Calculated properties

NbV₃Mo₄ (P4/mmm) was studied in DFT-r2SCAN (remark: metallic, and in good metals electrons carry most of the heat), where its bulk-to-shear modulus ratio equals 3.40, its longitudinal acoustic velocity equals 6.09 km s⁻¹, its transverse sound velocity equals 2.80 km s⁻¹, its mean sound velocity v_m equals 3.15 km s⁻¹, its characteristic Debye temperature Θ equals 382 K and its minimal lattice thermal conductivity (k_min) equals 1.1 W/(m·K).

Within DFT-r2SCAN, Ba2SrGa2Sn2 (Immm) is found to have a small-sphere absorption in water over the 400–700 nm range of 13 μm²/μm³ and a small-sphere absorption in water over the 700–1350 nm range of 4.7 μm²/μm³.

Within r2SCAN+rVV10, TlSbCl6 (C2/c) is found to have a hole effective mass along the a axis of 4.5 m_e, a hole effective mass along the b axis of 7.7 m_e and a hole effective mass m_h* normal to the (001) plane of 11 m_e.

Within r2SCAN shifted to the HSE06 gap, La₄Zr₃O₁₂ (P1) is found to have a direct-transition absorption onset at α = 1 × 10⁴ cm⁻¹ of 5.63 eV, a calculated E_onset − E_g of 0.16 eV, a direct-transition absorption onset at α = 10 × 10⁴ cm⁻¹ of 6.08 eV, an absorption coefficient at 589 nm from direct transitions of 0.00 per μm and an ideal solar conversion efficiency of a 0.5 micron thick PV cell without phonon-assisted absorption of 0.0 %.

K2NaPuF8 (I4/mmm) was studied in DFT-HSE06, where its calculated lowest direct bandgap equals 3.70 eV.

Within DFT-r2SCAN, Bi₆MgO₄(AsO₄)₄ (P1̄) is found to have a first-neighbor distance r(As–O) of 1.68 Å, a first-neighbor distance r(Bi–O) of 2.07 Å and a first-neighbor distance r(Mg–O) of 2.11 Å.

Within r2SCAN+rVV10, tellurium dibromide (TeBr₂) (P1) is found to have an avg. Bader vol. (Te) of 27.2 Å³ and an avg. Bader vol. (Br) of 35.8 Å³.

Zr2Rh5Sn (Pbam) was studied in DFT-r2SCAN, where its avg. Bader vol. (Zr) equals 12.2 Å³, its avg. Bader vol. (Rh) equals 17.5 Å³ and its avg. Bader vol. (Sn) equals 16.3 Å³.

GaHI₄ (P1̄) was studied in r2SCAN+rVV10, where its average Ga Bader charge equals 1.04 e, its average H Bader charge equals 0.11 e and its average I Bader charge equals -0.29 e.

Rb₆CrF₁₂ (P1̄) was studied in DFT-r2SCAN, where its avg. Bader vol. (Rb) equals 26.6 Å³, its avg. Bader vol. (Cr) equals 6.4 Å³ and its avg. Bader vol. (F) equals 17.1 Å³.

Within DFT-r2SCAN, Sc₂Ir₃Al (Cmmm) is found to have a formation enthalpy of -1.08 eV/atom.

Within DFT-r2SCAN, K₃Np(PO₄)₂ (P2₁/m) is found to have a first-neighbor distance r(P–O) of 1.52 Å, a first-neighbor distance r(Np–O) of 2.37 Å and a first-neighbor distance r(K–O) of 2.67 Å.

Within r2SCAN+rVV10, Rb3InBr4 (I4/mmm) is found to have an electric field gradient V_zz at In of -0.81 ×10²¹ V/m², a η_Q(In) of 0.00, an In quadrupolar coupling magnitude of 15.1 MHz and a highest ν_NQR(In) of 2.52 MHz.

Within DFT-r2SCAN, silver selenide (Ag₂Se) (Pnma) is found to have an occupation n_4d per Ag atom of 9.9, a centroid of the occupied Ag 4d PDOS (E_VBM = 0) of -4.09 eV, an occupation n_4p per Se atom of 4.9 and a centroid of the occupied Se 4p PDOS (E_VBM = 0) of -3.12 eV.

NaV₂AsO₈ (C2/m) was studied in DFT-r2SCAN, where its valence-band separation E_v1 − E_v2 equals 0.33 eV.

Within DFT-r2SCAN, CuAsTe (Pnma) is found to have a formation enthalpy of -0.07 eV/atom.

Zr₃Cu₃Al₂ (P6₃/mcm) was studied in DFT-r2SCAN, where its maximum ρλ over the transport axes equals 26.6 ×10⁻¹⁶ Ω m².

Within r2SCAN+U+rVV10, CsCr₂Cl₆ (P3̄1m) is found to have an avg. Bader vol. (Cs) of 38.6 Å³, an avg. Bader vol. (Cr) of 10.1 Å³ and an avg. Bader vol. (Cl) of 30.1 Å³.

Within DFT-HSE06, Fr2LiPS4 (Fddd) is found to have a calculated lowest direct bandgap of 3.89 eV, a calculated band gap including spin-orbit coupling of 3.89 eV and a calculated lowest direct energy gap with spin–orbit effects of 3.89 eV.

Ca₂GaSn₄ (I4/mmm) was studied in DFT-r2SCAN, where its calculated bandgap equals 0.00 eV.

Within DFT-r2SCAN, potassium chlorosulfate (KSO₃Cl) (P3̄m1) is found to have a valence-band separation E_v1 − E_v2 of 0.00 eV.

PuPdGa (P6₃/mmc) was studied in DFT-r2SCAN, where its Ga quadrupolar coupling magnitude equals 51.8 MHz and its highest ν_NQR(Ga) equals 25.9 MHz.

Cu₄MnCl₆F (F4̄3m) was studied in r2SCAN+U, where its density of electronic states at ε_F equals 0.67 per eV per atom.

Within DFT-r2SCAN, La4Cu3O4Se4 (I-42m) is found to have a first-neighbor distance r(La–O) of 2.37 Å and a first-neighbor distance r(Cu–Se) of 2.46 Å.

TaMo₄Se₁₀ (P1) was studied in r2SCAN+rVV10, where its intraband plasma frequency equals 1.63 eV, its √⟨v_F²⟩ equals 2.57 ×10⁵ m/s, its ρ_0λ product equals 51.2 ×10⁻¹⁶ Ω m², its minimum plasma frequency equals 1.29 eV, its largest intraband plasma frequency equals 2.14 eV and its resistivity scaling figure of merit ρλ for the best axis equals 30.2 ×10⁻¹⁶ Ω m².

Within DFT-r2SCAN, SrPtGeSi₂ (I4mm) is found to have a formation enthalpy of -0.68 eV/atom.

LaAc₄N₅ (I4) was studied in DFT-r2SCAN, where its average La Bader charge equals 1.79 e, its average Ac Bader charge equals 1.92 e and its average N Bader charge equals -1.90 e.

Within DFT-r2SCAN, KInCl₂F₂ (P4/mmm) is found to have a valence-band separation E_v1 − E_v2 of 0.54 eV.

Within r2SCAN+U+rVV10, NH₄V₃O₇ (P1̄) is found to have an elastic modulus c44 of 29.7 GPa, an elastic modulus c55 of 34.4 GPa, an elastic modulus c66 of 50.9 GPa, an elastic modulus c14 of -10.9 GPa, an elastic modulus c15 of -3.6 GPa and an elastic modulus c16 of -4.0 GPa.

HfNi2Cu (Pmmn) was studied in DFT-r2SCAN, where its Ni quadrupolar coupling magnitude equals 3.18 MHz, its highest ν_NQR(Ni) equals 1.72 MHz, its electric field gradient V_zz at Cu equals 4.46 ×10²¹ V/m², its η_Q(Cu) equals 0.19, its Cu quadrupolar coupling magnitude equals 23.7 MHz and its highest ν_NQR(Cu) equals 11.9 MHz.

Within DFT-r2SCAN, YMnRhSi2 (I-4m2) is found to have a V/N of 16.4 Å³ per atom.

Within r2SCAN+SOC, RaPbZrTiO₆ (P4mm) is found to have a r2SCAN-calculated gap including spin-orbit effects of 1.82 eV.